HSE06 gives Ca on Sn's site in rutile SnO2 in P42/mnm (charge +1, spin 3/2, about Cs symmetry, nucleus: O with 2 Sn at 2.13 to 2.14 Å and 1 Ca at 2.32 Å, with the most spin, mean of 3 alike) (remark: the ground state is unsure) a ¹⁷O A-tensor eigenvalue of smallest magnitude of 26.7 MHz, a principal component of A(¹⁷O) with the second-largest magnitude of 27.8 MHz, a ¹⁷O A-tensor eigenvalue of largest magnitude of -103 MHz and a core contribution to the ¹⁷O Fermi contact term of 36.9 MHz. HSE06 predicts that Si_Hf near the a-HfO2/a-In3GaZn2O8 interface (z = 0.2 Å into a-In3GaZn2O8 (z = 0 at interface 1), bonding neighbors: 6 O) (remark: one site in one model; the glass itself may hold the carrier; includes a wider rearrangement of the stack; involves a charge at which the stack's own anions bond to each other; not converged with the cell's size; this method missed its lab check) has a defect level (+2/0) above EV of a-In3GaZn2O8 of 0.97 eV, a trap depth below the conduction band of amorphous In3GaZn2O8, +2/0 transition of 1.29 eV, a defect level (+2/0) above EV of a-HfO2 of 1.38 eV and a trap depth below the conduction band of amorphous HfO2, +2/0 transition of 4.17 eV. PBEsol predicts that the band of the C-C stretch of CH3 bonded to C (the lower in wavenumber of 2 such; 3 modes per cell) at the reacting site after the step O-H* + Hf(OiPr)4 → O-Hf(OiPr)3* + iPrOH on α-cristobalite SiO2(101) with 4.9 single silanols per nm² (1.6 nm² cell) (remark: such values missed their lab check in r2SCAN+rVV10; another conformer than in r2SCAN+rVV10; the product may have lower forms) has an intensity-weighted mean harmonic frequency of 824 cm-1. LDA predicts that a bilayer of GaSe-type GaInS2 (S-Ga-In-S from the bottom) on SnS2 in AbC AbbA stacking (site letters run upward, cations lowercase and anions uppercase, layers constrained to equal in-plane lattice constants) (remark: not checked against measurements) has a vdW gap d_vdW (atomic plane to atomic plane) of 2.817 Å, an electrostatic potential difference (vacuum above minus vacuum below) of -330.1 mV, an in-plane rigid-layer mode frequency of 20.6 cm-1 and a rigid-layer breathing mode frequency of 30.2 cm-1. PBEsol ΔSCF on r2SCAN+rVV10 geometries gives a C atom (in C8H25HfN4; bonded to 3 H and N; one of 8 alike) of reacted Hf(NMe2)4 (split into C6H18HfN3 (on O) and C2H7N (with H from the slab, with no bond to the surface)) on (10-10) surface of GaN with one OH group bound to each outermost gallium atom and one hydrogen atom to each outermost nitrogen atom (coverage 1.01 × 10¹⁴ cm⁻²) (remark: not checked against measurements; other products may be lower) a C 1s binding-energy shift relative to gas-phase Hf(NMe2)4 (C bonded to 3 H and N), averaged over 8 atoms of this kind of -0.99 eV. HSE06 ΔSCF on r2SCAN geometries predicts that an O atom (neighbours Ga at 1.80 Å (which has 4 O), Zn at 1.91 Å (4 O), Zn at 1.91 Å (4 O); 3.32 Å from the defect) at an O vacancy (charge +2; the missing O was bonded to 1 Ga and 2 Zn; nearest metals Zn at 2.5 Å, Zn at 2.5 Å, Ga at 2.8 Å, Ga at 3.1 Å and Ga at 3.4 Å) in amorphous gallium zinc oxide with an atomic Ga:Zn ratio of 1:1 (remark: not checked against measurements; a learned potential made the glass; includes a lasting rearrangement of the glass; without the cell's charged background, about 0.2 eV higher per unit of positive charge) has an EB(O 1s) − ⟨EB(O 1s, defect-free film)⟩ of -0.30 eV. PBEsol ΔSCF on r2SCAN+rVV10 geometries gives a Hf atom (bonded to 4 N, and to O and N of the surface) of intact adsorbed Hf(NMe2)4 on aminated m-HfO2(001) (3.8 μ-NH2 nm⁻², 3.8 μ-OH nm⁻²) (coverage 0.95 × 10¹⁴ cm⁻²) (remark: its lab check passed, but had no case like this; the surface is metastable, as it has a lower form; its calibration, in a metal, may not carry over; at best metastable, as a reacted form is lower; less sure for a transition metal in a compound) a Hf 4f7/2 BE (vs. E_vac of the adsorbate-free surface, one-point calibration to experiment) of 19.57 eV. r2SCAN+rVV10 gives Ba on the As site in monoclinic As2Se3 (site 4e (3 × Se, mean bond length 2.42 Å)) a d_min(Ba–Se), q = +1 of 3.20 Å, an off-center distance of the Ba dopant, charge state +1 of 1.04 Å, a d_min(Ba–Se), q = -1 of 3.11 Å and an off-center distance of the Ba dopant, charge state -1 of 0.89 Å.